First-principles data

Crystal  Space group  System  Functional  Remark  Result
tetragonal BaTiO3  -  Ge_{Ti} center  DFT-HSE06  the perfect host is probably unstable at 0 K  emission linewidth at 300 K for electron capture by the +1 charge state 0.74 eV
ordered Ga0.75Al0.25P  P-43m  Li_{Al} center, ordered phase of the alloy  DFT-HSE06  not converged with the cell's size; a charge may not be stable  emission linewidth at 300 K for electron capture by the -1 charge state 0.35 eV
ordered Mg0.5Zn0.5Se  P-4m2  Au_{Zn} center, ordered phase of the alloy  DD-RSH-CAM  this method missed its lab check on levels  emission linewidth at 300 K for electron capture by the 0 charge state 0.32 eV
Dy2O3  Ia-3  Cu on Dy's site, on the 8a site with 6 O neighbours at a mean 2.28 Å  DFT-HSE06  this method missed its lab check on levels  full width at half maximum of the emission band at 300 K for hole capture at charge -2 0.78 eV
rutile GeO2  -  Ru_{Ge} center  DFT-HSE06  -  emission linewidth at 300 K for electron capture by the +1 charge state 0.61 eV
ordered In0.75Al0.25As  P-43m  K_{Al} center, ordered phase of the alloy  DD-RSH-CAM  a charge may not be stable  emission linewidth at 300 K for electron capture by the 0 charge state 0.27 eV
ZrSiO4  I41/amd  vanadium (V, which isn't a vacancy) on Zr's site  DD-RSH-CAM  this method missed its lab check on levels  emission linewidth at 300 K for electron capture by the 0 charge state 0.82 eV
HfZrO4  Cmmm  Pt on Hf's site  DFT-HSE06  a charge may not be stable  full width at half maximum of the emission band at 300 K for hole capture at charge -1 0.82 eV